Calculated properties

When substitutional Se on the Si site at the (5,3) triple Shockley stacking fault on the (0001) plane in SiC (carborundum) (P63mc) (polytype: 4H, Zhdanov order: towards the Si face, charge: 0, reference: same defect at the cubic site in bulk) is calculated with r2SCAN (VASP) (remark: not checked against measurements; a lower structure may be missing), the relative defect energy ΔE at a cubic (k) site 0.9 Å from the fault mid-plane towards the anion-polar face is 0.051 eV, the site energy ΔE in a hexagonal (h) stacking environment, 1.6 Å from the centre of the planar defect towards the cation-terminated face is 0.208 eV, the relative defect energy ΔE at a cubic (k) site 3.5 Å from the fault mid-plane towards the anion-polar face is 0.061 eV, the E_site at d = 4.1 Å from the fault center (cation-face side, cubic layer) is -0.032 eV and the site energy ΔE in a hexagonal (h) stacking environment, 14.2 Å from the centre of the planar defect towards the cation-terminated face is 0.286 eV.
When Zn_Ga at the (110) APB in GaP (gallium monophosphide) (F-43m) (after in-plane rigid-body translation from the ideal structure, charge state -1, relative to the same site in the bulk) is calculated with HSE06 on r2SCAN geometries (VASP) (remark: not checked against measurements; the reference site may not be converged), the site energy ΔE with a coordination shell of 3 P and 1 Ga, 0.9 Å from the central plane of the planar defect is 0.273 eV and the site energy at 2.9 Å from the fault center with 4 P neighbors is -0.078 eV.
We ran r2SCAN (VASP) on substitutional Bi on the Ge site at the I3 (T2) (0001) stacking fault in Ge (germanium) (P63/mmc) (+1 charge state, referenced to the corresponding site in the bulk) (remark: not checked against measurements) and found that its segregation energy in a hexagonally stacked layer 1.2 Å from the fault centre is -0.003 eV, its relative energy of the site with local cubic stacking at a distance of 2.1 Å from the middle of the fault is 0.052 eV, its relative energy of the site with local cubic stacking at a distance of 4.5 Å from the middle of the fault is 0.054 eV, its segregation energy in a hexagonally stacked layer 5.3 Å from the fault centre is 0.007 eV and its segregation energy in a hexagonally stacked layer 11.1 Å from the fault centre is 0.001 eV.
When B on Si's site at the coherent twin boundary on (111) in Si (Fd-3m) (charge -1, relative to its site in the bulk) is calculated with HSE06 on r2SCAN geometries (VASP) (remark: not checked against measurements), the segregation energy in a hexagonally stacked layer 1.2 Å from the fault centre is 0.044 eV, the relative energy of the site with local cubic stacking at a distance of 2.0 Å from the middle of the fault is 0.010 eV and the relative energy of the site with local cubic stacking at a distance of 5.1 Å from the middle of the fault is -0.003 eV.
We ran PBEsol on rescaled r2SCAN geometries (VASP) on arsenic on an aluminum site at a coherent twin boundary (CTB) on (111) in Al (aluminium) (Fm-3m) (relative to the bulk site) (remark: not checked against measurements) and found that its segregation energy in a hexagonally stacked layer 0.0 Å from the fault centre is -0.066 eV and its relative energy of the site with local cubic stacking at a distance of 2.3 Å from the middle of the fault is -0.036 eV.
When interstitial Cu at the extrinsic stacking fault on (111) in GaAs (F-43m) (charge +1, relative to its lowest site in the bulk on the polar fault's lower-energy side) is calculated with HSE06 on r2SCAN geometries (VASP) (remark: not checked against measurements; uncertain by about 0.005 eV from the potential step across the fault), the relative energy of the site coordinated by 3 As and 3 Ga atoms, 1.8 Å from the fault centre towards the anion-terminated face is 0.035 eV.
When C on Sb's site at the antiphase boundary on (110) in GaSb (F-43m) (charge -1, relative to its site in the bulk) is calculated with HSE06 on r2SCAN geometries (VASP) (remark: not checked against measurements), the site energy ΔE with a coordination shell of 3 Ga and 1 Sb, 1.2 Å from the central plane of the planar defect is 0.194 eV and the site energy at 3.2 Å from the fault center with 4 Ga neighbors is -0.011 eV.
We ran r2SCAN (VASP) on Ir substituting for Au at an intrinsic stacking fault (ISF) on (111) in Au (gold) (Fm-3m) (relative to the bulk site) (remark: not checked against measurements) and found that its segregation energy in a hexagonally stacked layer 1.2 Å from the fault centre is 0.099 eV, its relative energy of the site with local cubic stacking at a distance of 3.6 Å from the middle of the fault is 0.046 eV, its relative energy of the site with local cubic stacking at a distance of 6.0 Å from the middle of the fault is 0.008 eV and its relative energy of the site with local cubic stacking at a distance of 10.7 Å from the middle of the fault is 0.001 eV.
We ran HSE06 on r2SCAN geometries (VASP) on Ga substituting for In at an intrinsic stacking fault (ISF) on (111) in InSb (indium monoantimonide) (F-43m) (0 charge state, referenced to the corresponding site in the bulk) (remark: not checked against measurements) and found that its site energy ΔE in a hexagonal (h) stacking environment, 0.5 Å from the centre of the planar defect towards the cation-terminated face is 0.018 eV, its segregation energy E_seg (negative if favourable) in locally hexagonal stacking, 3.3 Å from the fault centre on the anion-face side is 0.017 eV and its E_site at d = 4.3 Å from the fault center (cation-face side, cubic layer) is 0.006 eV.